First-principles data

PBEsol predicts that the (10-10) AlVC2 surface [P63mc] (8.5 Å film) has a ⟨d_NN⟩ of 1.929 Å, a slab thickness between the outermost nuclei of 7.313 Å and a shortest interatomic contact of 1.850 Å. PBE gives the (001) SrMgO2 surface [Pnma] (11.4 Å film) a ⟨d_NN⟩ of 2.101 Å, a slab thickness between the outermost nuclei of 9.811 Å and a shortest interatomic contact of 1.885 Å. PBEsol gives a (110) film of SiO2 (silica) (about 12 Å thick, with Se for the outermost O) a ⟨d_NN⟩ of 1.815 Å, a thickness t measured between outermost atomic centres of 13.03 Å and a substituent–host NN distance in the slab of 2.349 Å. PBE gives the (10-11) MgAl4 surface [R-3m] (10.1 Å film) a ⟨d_NN⟩ of 2.767 Å, a slab thickness between the outermost nuclei of 8.900 Å and a shortest interatomic contact of 2.707 Å. PBEsol predicts that the (11-20) InGaBP3 surface [P3m1] (7.5 Å film) has a ⟨d_NN⟩ of 2.161 Å, a slab thickness between the outermost nuclei of 6.553 Å and a shortest interatomic contact of 1.922 Å. r2SCAN gives the (010) Ti3CN2 surface [Cmmm] (6.4 Å film) a ⟨d_NN⟩ of 2.074 Å, a slab thickness between the outermost nuclei of 4.399 Å and a shortest interatomic contact of 2.019 Å. PBEsol predicts that the (100) IrCuAl4 surface [I422] (6.0 Å film) has a ⟨d_NN⟩ of 2.460 Å, a slab thickness between the outermost nuclei of 4.969 Å and a shortest interatomic contact of 2.438 Å. PBEsol gives the (001) surface plane of AuSb2 (gold diantimonide) [Pa-3] (13.3 Å film) a ⟨d_NN⟩ of 2.727 Å, a slab thickness between the outermost nuclei of 11.56 Å and a shortest interatomic contact of 2.704 Å. PBE predicts that the (010) InSbTe3 surface [Cc] (16.3 Å film) has a ⟨d_NN⟩ of 2.835 Å, a slab thickness between the outermost nuclei of 15.62 Å and a shortest interatomic contact of 2.756 Å. PBE gives the (010) HfVO4 surface [Cmmm] (6.7 Å film) a ⟨d_NN⟩ of 1.918 Å, a slab thickness between the outermost nuclei of 5.908 Å and a shortest interatomic contact of 1.822 Å. PBE gives the (110) Zr2CN surface [P4/mmm] (4.7 Å film) a ⟨d_NN⟩ of 2.230 Å, a slab thickness between the outermost nuclei of 2.342 Å and a shortest interatomic contact of 2.200 Å. PBE gives the (111) surface plane of Pd (palladium) (20.5 Å film) a ⟨d_NN⟩ of 2.784 Å, a slab thickness between the outermost nuclei of 18.20 Å and a shortest interatomic contact of 2.782 Å. rev-vdW-DF2 predicts that a sheet of PdBr2 [R-3m] (3 layers) has a ⟨d_NN⟩ of 2.642 Å, a thickness t measured between outermost atomic centres of 14.31 Å and an average interlayer spacing of 5.682 Å. PBEsol gives a (001) film of NiGe (nickel germanide) (about 9 Å thick, with Si for the outermost Ge) a ⟨d_NN⟩ of 2.289 Å, a thickness t measured between outermost atomic centres of 6.750 Å and a substituent–host NN distance in the slab of 2.212 Å. r2SCAN+D3(BJ) gives a sheet of CdI2-type magnesium iodide [P-3m1] (1 layer) a ⟨d_NN⟩ of 2.925 Å, a thickness t measured between outermost atomic centres of 3.341 Å and a lattice parameter a of 4.159 Å. rev-vdW-DF2 predicts that a sheet of C [R-3m] (3 layers) has a ⟨d_NN⟩ of 1.423 Å, a thickness t measured between outermost atomic centres of 6.902 Å and an average interlayer spacing of 3.451 Å. r2SCAN predicts that the (110) MoRuSi surface [F-43m] (6.1 Å film) has a ⟨d_NN⟩ of 2.428 Å, a slab thickness between the outermost nuclei of 4.060 Å and a shortest interatomic contact of 2.370 Å. rev-vdW-DF2 gives a sheet of SnSb2Te4 [R-3m] (1 layer) a ⟨d_NN⟩ of 3.069 Å, a thickness t measured between outermost atomic centres of 11.16 Å and a lattice parameter a of 4.334 Å. PBEsol gives the (010) CdBiO2Br surface [P21/m] (6.3 Å film) a ⟨d_NN⟩ of 2.223 Å, a slab thickness between the outermost nuclei of 4.708 Å and a shortest interatomic contact of 2.098 Å. PBE+D3(BJ) gives a sheet of NbSSe [R3m] (2 layers) a ⟨d_NN⟩ of 2.509 Å, a thickness t measured between outermost atomic centres of 9.319 Å and an average interlayer spacing of 6.071 Å. PBE+D3(BJ) predicts that a sheet of ZrVS2Se2 [Pm] (1 layer) has a ⟨d_NN⟩ of 2.462 Å, a thickness t measured between outermost atomic centres of 3.137 Å, a lattice parameter a of 3.489 Å and a lattice constant b of 6.042 Å. PBEsol predicts that the (11-20) surface plane of ScAlO3 (scandium aluminate) [R3c] (7.6 Å film) has a ⟨d_NN⟩ of 1.896 Å, a slab thickness between the outermost nuclei of 6.661 Å and a shortest interatomic contact of 1.804 Å. PBE gives the (111) L12 Ni3Fe surface (10.2 Å film) a ⟨d_NN⟩ of 2.469 Å, a slab thickness between the outermost nuclei of 8.124 Å and a shortest interatomic contact of 2.440 Å. PBEsol gives the (110) cubic lithium antimonide surface (6.9 Å film) a ⟨d_NN⟩ of 2.692 Å, a slab thickness between the outermost nuclei of 4.713 Å and a shortest interatomic contact of 2.632 Å. PBEsol predicts that the (100) Ga2AlAs2Sb surface [Pmn21] (6.2 Å film) has a ⟨d_NN⟩ of 2.488 Å, a slab thickness between the outermost nuclei of 4.799 Å and a shortest interatomic contact of 2.435 Å. PBEsol gives the (110) CuInAl surface [Fmmm] (4.4 Å film) a ⟨d_NN⟩ of 2.579 Å, a slab thickness between the outermost nuclei of 3.307 Å and a shortest interatomic contact of 2.482 Å. PBEsol predicts that the (10-10) NiAs-type chromium antimonide surface (13.7 Å film) has a ⟨d_NN⟩ of 2.679 Å, a slab thickness between the outermost nuclei of 12.53 Å and a shortest interatomic contact of 2.671 Å. PBEsol gives the (010) surface of NaLiSb2Se4 [Cm] (5.7 Å film) a ⟨d_NN⟩ of 2.602 Å, a slab thickness between the outermost nuclei of 3.254 Å and a shortest interatomic contact of 2.518 Å. r2SCAN predicts that the (11-20) surface of AgInSn [P3m1] (5.2 Å film) has a ⟨d_NN⟩ of 2.843 Å, a slab thickness between the outermost nuclei of 3.760 Å and a shortest interatomic contact of 2.832 Å. PBEsol predicts that the (100) surface of TiVO4 [P-421m] (4.6 Å film) has a ⟨d_NN⟩ of 1.791 Å, a slab thickness between the outermost nuclei of 4.243 Å and a shortest interatomic contact of 1.765 Å. r2SCAN gives the (110) tetragonal silver gallium sulfide surface (8.0 Å film) a ⟨d_NN⟩ of 2.297 Å, a slab thickness between the outermost nuclei of 7.163 Å and a shortest interatomic contact of 2.162 Å. PBE predicts that the (11-20) AgBiAsI surface [P3m1] (8.5 Å film) has a ⟨d_NN⟩ of 2.745 Å, a slab thickness between the outermost nuclei of 7.812 Å and a shortest interatomic contact of 2.578 Å.